Computed values

Q: What does DFT-LDA give for As1 Ca2 K2 P1 (P4mm) (remark: doubtful: it includes the strain energy of another functional's geometry)?
A: The alloy formation enthalpy from the P4/nmm parent compounds KCaAs and KCaP is 1.297 meV atom⁻¹.